Computed values

Compound; Symmetry; System; Method; Remark; Change in the work of rigid separation from the pure host value, per oxygen atom [eV]; Critical stress σc for rigid cleavage, estimated at the r²SCAN peak-stress opening [GPa]; Relative change in peak traction compared with the pure crystal, estimated at the r2SCAN peak opening [%]
gallium nitride (GaN); P63mc, no. 186; (10-10) cleavage with O occupying interstitial sites on the fracture plane, wurtzite structure, 1.51 O per nm² or 1 per 4 primitive cells of the plane, neutral cell, cut between atomic planes 1.84 Å apart, with Ga and N outermost on both sides; r2SCAN+rVV10 on r2SCAN geometries; not checked against measurements; -1.51; 36.3; -5.8